Calculated properties

formula, space group, functional, electron effective mass mn* (density of states) [m_e], Nc at 300 K [per cm³], CB1–CB2 separation within the CBM spin channel [eV], mh [m_e], hole DOS mass mdh [m_e], valence band effective density of states Nv at 300 K [per cm³]
CrNa3O8Tl3, "R-3m, No. 166", DFT (r2SCAN), 0.81, 1.8e+19, 0.83, 4.5, 9.8, 7.7e+20